Computed values

[ωB97M-V//ωB97X-D3(BJ)] vapor-phase In(PH₃) splitting into one indium atom and PH₃ (remark: not checked against measurements): bond dissociation energy at 0 K = 0.01 eV
[GGA-PBEsol] Hf₀.₅Zr₀.₅O₂:Al (Pca2₁, 18.8% cation-site substitution, 4.69% of O sites vacant for charge balance), 0 GPa, Hf₁₃Zr₁₃Al₆O₆₁ quasirandom supercell, single configuration (remark: not checked against measurements): mean optical permittivity = 4.94